Formula & Symmetry & System & Theory & Remark & Result \\
\hline
Hf4O7(CO3) & P21 & - & r²SCAN & - & shear modulus 73 GPa; Young's modulus E 188 GPa \\
Zr3Al2C2 & R-3m & - & r²SCAN & the magnetic order is undecided & maximum magnetic moment on an individual atom 0.06 μB; saturation magnetic polarisation J_s 0.07 T; abs(P(E_F)) 21 % \\
inverse spinel NiAl₂O₄ & Imma, orthorhombic & - & r²SCAN+U (on a learned potential's structures, which DFT didn't relax again where its forces were small, with any size correction from that potential's own relaxations) & here with no correction for the supercell's size & diffusion barrier of interstitial copper along the most favourable path 0.93 eV \\
rhombohedral LuGaF₆ & R3̄, rhombohedral & (011̄2) slab & r²SCAN & - & valence band maximum below the vacuum level 9.78 eV \\
trigonal Co₁₁Ga & P3̄m1, trigonal & compare: mixture & LDA against the same mixture relaxed again & - & ΔE_LDA vs. competing-phase mixture 25 meV/atom \\
cubic Gd₅Rh₁₁ & F4̄3m, cubic & - & r²SCAN & - & volumetric mass density 11.30 g/cm³; signed distance to the hull of all other phases (positive above) 7 meV/atom; E_coh 5.68 eV/atom; density of states at the Fermi energy 0.52 per eV per atom \\
tetragonal Er₂₀Ru₅RhPt₅₄ & I4, tetragonal & - & r²SCAN & - & formation energy -1.05 eV/atom \\
orthorhombic CsRbAgSeCl & Cmc2₁, orthorhombic & - & optB86b-vdW & - & net magnetic moment μ 0.00 μB/atom \\
monoclinic Rb₁₅In₇Ir₈O₃₀ & C2/m, monoclinic & - & the study of doping limits (r²SCAN, against HSE06's band edges) & - & p-type pinning level E_pin − E_VBM -1.15 eV; n-type doping limit (E_CBM − E_F) 2.62 eV \\
SrRh6SbAs3 & P-6m2 & - & DFT-LDA & - & volume 15.9 A^3/atom \\
K3Ta4N8 & P-4 & - & r²SCAN & the magnetic order is undecided & net magnetic moment μ 0.07 μB/atom \\
PtSnTe & P213 & interstitial H & r²SCAN & may include the filling of a band & binding energy of a single interstitial H atom -0.54 eV \\